First-principles data

O2* decomposition into 2 O* over O-covered, Si-terminated tetragonal MoSi2(112) (7.3 O/nm² before reaction) (1.24 nm² cell) was studied in rev-vdW-DF2 (remark: this method missed its lab check on clean surfaces' barriers; the surface itself rearranges; the layer rearranges into a lower form than its reference; the layer has a lower arrangement that the search missed; counts from the reactant's rearranged layer; the top may be too high, as its layer is in a higher form than the reactant's; may include a further rebuilding of the surface), where its activation energy of the reverse reaction from the separately adsorbed products equals 6.23 eV.